Simulation summary

At the DFT-r2SCAN level, a neutral W-on-Nb antisite (site 3 of 3) in a sheet of WNb₃Se₈ (supercell size: 36 atoms) shows a work function φ of 5.61 eV.
At the DFT-PBEsol level, a substitutional Ru impurity at the Sc site in monoclinic wolframite NbScO₄ (site fraction 1/4) shows a total magnetization of the cell of 1 Bohr magnetons and a largest on-site spin moment of 0.638 Bohr magnetons.
According to DFT-PBEsol, a neutral Nb-on-W antisite in WNbTiN₃ [P3m1] (supercell size: 24 atoms) has a DOS within ~0.4 eV of E_F of 0.313 states/eV per atom.
At the DFT-r2SCAN level, Ag₈Y(110) [I4/mmm] (6.2 Å thick film) shows a DOS within ~0.2 eV of E_F of 0.369 states/eV per atom.
According to DFT-r2SCAN, Zn₂Cd₃SeTe₄(010) [Imm2] (6.6 Å thick film) has a CBM depth below vacuum of 3.79 eV.
According to HISS, In₃CuPt₂La₃(10-10) [P-62m] (6.7 Å thick film) (remark: doubtful: it includes the strain energy of another functional's geometry) has a γ_surf of 1.19 J m-2.
At the DFT-HSE06 level, the (11-20) surface of PtNi3Cu2Al4 [P3m1] (4.0 Å film) (remark: doubtful: it includes the strain energy of another functional's geometry) shows a γ_surf of 1.53 J m-2.
At the DFT-HSE06 level, a substitutional Co impurity at the Ir site in IrTi₂Si₂ [P4/mbm] (site fraction 1/8) shows a substitutional energy of 1.69 eV.